DFT results

crystal & space group & case & functional & result \\
\hline
Ba1 Cs2 Pb2 Te4 & #12 & applied [001]–[010] shear of +2.4% & PET-OMat-S (machine-learned potential) & total energy per atom referenced to zero strain 0.396 meV per atom; shear stress σ$_{s}$ 0.112 GPa \\
O2 Sb2 Se1 & #71 & under 1.5 GPa pressure & r²SCAN & a-axis lattice constant 3.818 Å; unit-cell parameter b 4.105 Å; unit-cell parameter c 13.00 Å; density ρ 5.779 g/cm³; nearest-neighbor distance averaged over all atoms 2.359 Å; minimum first-shell distance around Se 2.854 Å \\